DFT results

Ti3AlC (Pm-3m) by HSE → density of states within about 0.4 eV of the Fermi level 0.448 states/eV per atom